Simulation summary

- In8Te3Se4S (space group Pm, monoclinic), point defect As_Te (site 1 of 3), substitution level 1/6: HSE06+D3(BJ) computed widest gap near the Fermi level 0.726 eV, computed gap between filled and empty levels 0.000 eV
- LuCuSrSe3 (space group Cmcm, orthorhombic): HISS computed band gap 2.33 eV
- (010) ScPtGa surface (space group Pnma, orthorhombic), 6.5 Å thick: HISS+SOC (remark: doubtful: it includes the strain energy of another functional's geometry) surface energy 1.84 J/m²
- In2HfSe3 (space group P2_1/m, monoclinic), atomically thin sheet, number of layers: 2: HISS+SOC electron affinity 3.50 eV